First-principles data

AgLiP₂ in Cc, No. 9
functional: PBEsol
mean separation ⟨d⟩ between silver and its 2 closest neighbors: 2.428 Å